First-principles data

monoclinic MoW2GeSi5 (Cm) by DFT-r2SCAN (remark: doubtful: it includes the strain energy of another functional's geometry) => ΔHf -0.28 eV/atom
monoclinic ordered ZnS0.75Se0.25 (Pm), uniaxial strain ∥ [001]: +0.75% by DFT-r2SCAN => lattice parameter a 6.315 Å, lattice constant b 3.841 Å, cell length c 6.724 Å, crystallographic density Dx 4.445 g/cm^3, ⟨dNN⟩ 2.347 Å, minimum first-shell distance around S 2.323 Å
rhombohedral Sn2AuRhZr2 (R3m) by DFT-PBEsol => B0 133 GPa
orthorhombic ordered W0.5Mo0.5N (Pmc2_1) by DFT-PBEsol => lattice parameter a 2.837 Å, lattice constant b 4.933 Å, cell length c 5.672 Å, crystallographic density Dx 12.88 g/cm^3, ⟨dNN⟩ 2.146 Å, minimum first-shell distance around W 2.139 Å